Calculated properties

Q: What does binary-encounter-Bethe (BEB) theory on G0W0 levels//ωB97X-D3(BJ) give for gaseous CoCp(C2H4) (name: (cyclopentadienyl)(ethylene)cobalt) (remark: not checked against measurements)?
A: The kiz (Maxwellian, Te = 2 eV) is 1e-15 m³/s, the kiz (Maxwellian, Te = 3 eV) is 6.2e-15 m³/s, the kiz (Maxwellian, Te = 5 eV) is 3.3e-14 m³/s and the kiz (Maxwellian, Te = 10 eV) is 1.6e-13 m³/s.

Q: What does binary-encounter-Bethe (BEB) theory on G0W0 levels//ωB97X-D3(BJ) give for gaseous PH2(NiPr2) (name: (diisopropylamino)phosphine) (remark: not checked against measurements)?
A: The kiz (Maxwellian, Te = 2 eV) is 7e-16 m³/s, the kiz (Maxwellian, Te = 3 eV) is 5.3e-15 m³/s, the kiz (Maxwellian, Te = 5 eV) is 3.4e-14 m³/s and the kiz (Maxwellian, Te = 10 eV) is 1.7e-13 m³/s.

Q: What does binary-encounter-Bethe (BEB) theory on G0W0 levels//ωB97X-D3(BJ) give for gaseous SnO (name: tin monoxide) (remark: not checked against measurements)?
A: The kiz (Maxwellian, Te = 2 eV) is 2.8e-16 m³/s, the kiz (Maxwellian, Te = 3 eV) is 2e-15 m³/s, the kiz (Maxwellian, Te = 5 eV) is 1.1e-14 m³/s and the kiz (Maxwellian, Te = 10 eV) is 5.1e-14 m³/s.

Task: estimate the binary-encounter-Bethe (BEB) theory on G0W0 levels//ωB97X-D3(BJ) result for gaseous BHBr (name: bromohydridoboron) (remark: not checked against measurements).
Answer: kiz (Maxwellian, Te = 2 eV) 2.5e-16 m³/s, kiz (Maxwellian, Te = 3 eV) 1.9e-15 m³/s, kiz (Maxwellian, Te = 5 eV) 1.1e-14 m³/s and kiz (Maxwellian, Te = 10 eV) 5.3e-14 m³/s

Task: estimate the binary-encounter-Bethe (BEB) theory on G0W0 levels//ωB97X-D3(BJ) result for gaseous CrCp(NH2) (name: amido(cyclopentadienyl)chromium) (remark: not checked against measurements).
Answer: kiz (Maxwellian, Te = 2 eV) 9.9e-16 m³/s, kiz (Maxwellian, Te = 3 eV) 6.1e-15 m³/s, kiz (Maxwellian, Te = 5 eV) 3.2e-14 m³/s and kiz (Maxwellian, Te = 10 eV) 1.5e-13 m³/s

Q: What does binary-encounter-Bethe (BEB) theory on G0W0 levels//ωB97X-D3(BJ) give for gaseous ZnClI (name: chloroiodozinc) (remark: not checked against measurements)?
A: The kiz (Maxwellian, Te = 2 eV) is 3.7e-16 m³/s, the kiz (Maxwellian, Te = 3 eV) is 3e-15 m³/s, the kiz (Maxwellian, Te = 5 eV) is 1.9e-14 m³/s and the kiz (Maxwellian, Te = 10 eV) is 9e-14 m³/s.

Task: estimate the binary-encounter-Bethe (BEB) theory on G0W0 levels//ωB97X-D3(BJ) result for gaseous BMe2(iPr) (name: isopropyldimethylborane) (remark: not checked against measurements).
Answer: kiz (Maxwellian, Te = 2 eV) 2.9e-16 m³/s, kiz (Maxwellian, Te = 3 eV) 2.8e-15 m³/s, kiz (Maxwellian, Te = 5 eV) 2.1e-14 m³/s and kiz (Maxwellian, Te = 10 eV) 1.2e-13 m³/s

Q: What does binary-encounter-Bethe (BEB) theory on G0W0 levels//ωB97X-D3(BJ) give for gaseous FeH(CO)3 (name: tricarbonylhydridoiron) (remark: not checked against measurements)?
A: The kiz (Maxwellian, Te = 2 eV) is 4.1e-16 m³/s, the kiz (Maxwellian, Te = 3 eV) is 2.7e-15 m³/s, the kiz (Maxwellian, Te = 5 eV) is 1.6e-14 m³/s and the kiz (Maxwellian, Te = 10 eV) is 8.2e-14 m³/s.

Task: estimate the binary-encounter-Bethe (BEB) theory on G0W0 levels//ωB97X-D3(BJ) result for gaseous Rh(O)H (name: hydridooxorhodium) (remark: not checked against measurements).
Answer: kiz (Maxwellian, Te = 2 eV) 3e-16 m³/s, kiz (Maxwellian, Te = 3 eV) 2.2e-15 m³/s, kiz (Maxwellian, Te = 5 eV) 1.3e-14 m³/s and kiz (Maxwellian, Te = 10 eV) 6.1e-14 m³/s

Task: estimate the binary-encounter-Bethe (BEB) theory on G0W0 levels//ωB97X-D3(BJ) result for gaseous CoOF (name: fluorooxocobalt) (remark: not checked against measurements).
Answer: kiz (Maxwellian, Te = 2 eV) 5.3e-17 m³/s, kiz (Maxwellian, Te = 3 eV) 6.1e-16 m³/s, kiz (Maxwellian, Te = 5 eV) 5.1e-15 m³/s and kiz (Maxwellian, Te = 10 eV) 3.2e-14 m³/s

Q: What does binary-encounter-Bethe (BEB) theory on G0W0 levels//ωB97X-D3(BJ) give for gaseous Si(vinyl)Cl2 (name: dichloro(vinyl)silicon) (remark: not checked against measurements)?
A: The kiz (Maxwellian, Te = 2 eV) is 4.1e-16 m³/s, the kiz (Maxwellian, Te = 3 eV) is 3.3e-15 m³/s, the kiz (Maxwellian, Te = 5 eV) is 2.1e-14 m³/s and the kiz (Maxwellian, Te = 10 eV) is 1.1e-13 m³/s.

Task: estimate the binary-encounter-Bethe (BEB) theory on Hartree-Fock orbitals with an ωB97M-V threshold result for gaseous CoH(chd) (name: (1,3-cyclohexadiene)hydridocobalt) (remark: not checked against measurements).
Answer: kiz (Maxwellian, Te = 2 eV) 7.2e-16 m³/s

Task: estimate the binary-encounter-Bethe (BEB) theory on G0W0 levels//ωB97X-D3(BJ) result for gaseous Al(OEt)3 (name: triethoxoaluminium) (remark: not checked against measurements).
Answer: kiz (Maxwellian, Te = 2 eV) 4.1e-16 m³/s, kiz (Maxwellian, Te = 3 eV) 3.9e-15 m³/s, kiz (Maxwellian, Te = 5 eV) 2.9e-14 m³/s and kiz (Maxwellian, Te = 10 eV) 1.6e-13 m³/s

Q: What does binary-encounter-Bethe (BEB) theory on G0W0 levels//ωB97X-D3(BJ) give for gaseous Pt(CO)2(SMe2) (name: dicarbonyl(dimethyl sulfide)platinum) (remark: not checked against measurements)?
A: The kiz (Maxwellian, Te = 2 eV) is 1.1e-15 m³/s, the kiz (Maxwellian, Te = 3 eV) is 7.1e-15 m³/s, the kiz (Maxwellian, Te = 5 eV) is 3.8e-14 m³/s and the kiz (Maxwellian, Te = 10 eV) is 1.8e-13 m³/s.

Task: estimate the binary-encounter-Bethe (BEB) theory on Hartree-Fock orbitals with an ωB97M-V threshold result for gaseous NbCl5(thf) (name: pentachloro(tetrahydrofuran)niobium) (remark: not checked against measurements).
Answer: kiz (Maxwellian, Te = 2 eV) 3.8e-16 m³/s, kiz (Maxwellian, Te = 3 eV) 4.1e-15 m³/s, kiz (Maxwellian, Te = 5 eV) 3.2e-14 m³/s and kiz (Maxwellian, Te = 10 eV) 1.9e-13 m³/s

Q: What does binary-encounter-Bethe (BEB) theory on G0W0 levels//ωB97X-D3(BJ) give for gaseous CuH(acac) (name: (acetylacetonato)hydridocopper) (remark: not checked against measurements)?
A: The kiz (Maxwellian, Te = 2 eV) is 4.1e-16 m³/s, the kiz (Maxwellian, Te = 3 eV) is 3.2e-15 m³/s, the kiz (Maxwellian, Te = 5 eV) is 2.1e-14 m³/s and the kiz (Maxwellian, Te = 10 eV) is 1.1e-13 m³/s.

Q: What does binary-encounter-Bethe (BEB) theory on G0W0 levels//ωB97X-D3(BJ) give for gaseous PCl3 (name: phosphorus trichloride) (remark: not checked against measurements)?
A: The kiz (Maxwellian, Te = 2 eV) is 2.5e-16 m³/s, the kiz (Maxwellian, Te = 3 eV) is 2.4e-15 m³/s, the kiz (Maxwellian, Te = 5 eV) is 1.7e-14 m³/s and the kiz (Maxwellian, Te = 10 eV) is 9.5e-14 m³/s.

Q: What does binary-encounter-Bethe (BEB) theory on G0W0 levels//ωB97X-D3(BJ) give for gaseous WFCl5 (name: pentachlorofluorotungsten) (remark: not checked against measurements)?
A: The kiz (Maxwellian, Te = 2 eV) is 3.4e-16 m³/s, the kiz (Maxwellian, Te = 3 eV) is 3.6e-15 m³/s, the kiz (Maxwellian, Te = 5 eV) is 2.7e-14 m³/s and the kiz (Maxwellian, Te = 10 eV) is 1.5e-13 m³/s.

Task: estimate the binary-encounter-Bethe (BEB) theory on G0W0 levels//ωB97X-D3(BJ) result for gaseous Ti(NH2)(NMe2)2 (name: amidobis(dimethylamido)titanium) (remark: not checked against measurements).
Answer: kiz (Maxwellian, Te = 2 eV) 1.3e-15 m³/s, kiz (Maxwellian, Te = 3 eV) 7.8e-15 m³/s, kiz (Maxwellian, Te = 5 eV) 4.1e-14 m³/s and kiz (Maxwellian, Te = 10 eV) 1.9e-13 m³/s

Q: What does binary-encounter-Bethe (BEB) theory on G0W0 levels//ωB97X-D3(BJ) give for gaseous BCl2(hfac) (name: dichloro(hexafluoroacetylacetonato)borane) (remark: not checked against measurements)?
A: The kiz (Maxwellian, Te = 2 eV) is 2.6e-16 m³/s, the kiz (Maxwellian, Te = 3 eV) is 2.6e-15 m³/s, the kiz (Maxwellian, Te = 5 eV) is 2.1e-14 m³/s and the kiz (Maxwellian, Te = 10 eV) is 1.3e-13 m³/s.

Task: estimate the binary-encounter-Bethe (BEB) theory on G0W0 levels//ωB97X-D3(BJ) result for gaseous Mg(OEt)2 (name: diethoxomagnesium) (remark: not checked against measurements).
Answer: kiz (Maxwellian, Te = 2 eV) 4.7e-16 m³/s, kiz (Maxwellian, Te = 3 eV) 3.8e-15 m³/s, kiz (Maxwellian, Te = 5 eV) 2.4e-14 m³/s and kiz (Maxwellian, Te = 10 eV) 1.3e-13 m³/s

Task: estimate the binary-encounter-Bethe (BEB) theory on G0W0 levels//ωB97X-D3(BJ) result for gaseous MoS (name: molybdenum monosulfide) (remark: not checked against measurements).
Answer: kiz (Maxwellian, Te = 2 eV) 1.2e-15 m³/s, kiz (Maxwellian, Te = 3 eV) 6.5e-15 m³/s, kiz (Maxwellian, Te = 5 eV) 3e-14 m³/s and kiz (Maxwellian, Te = 10 eV) 1.1e-13 m³/s

Q: What does binary-encounter-Bethe (BEB) theory on G0W0 levels//ωB97X-D3(BJ) give for gaseous Sb(OEt)2 (name: diethoxoantimony) (remark: not checked against measurements)?
A: The kiz (Maxwellian, Te = 2 eV) is 7e-16 m³/s, the kiz (Maxwellian, Te = 3 eV) is 4.7e-15 m³/s, the kiz (Maxwellian, Te = 5 eV) is 2.8e-14 m³/s and the kiz (Maxwellian, Te = 10 eV) is 1.4e-13 m³/s.

Q: What does binary-encounter-Bethe (BEB) theory on G0W0 levels//ωB97X-D3(BJ) give for gaseous La(OMe)2 (name: dimethoxolanthanum) (remark: not checked against measurements)?
A: The kiz (Maxwellian, Te = 2 eV) is 4.1e-15 m³/s, the kiz (Maxwellian, Te = 3 eV) is 1.4e-14 m³/s, the kiz (Maxwellian, Te = 5 eV) is 4.7e-14 m³/s and the kiz (Maxwellian, Te = 10 eV) is 1.6e-13 m³/s.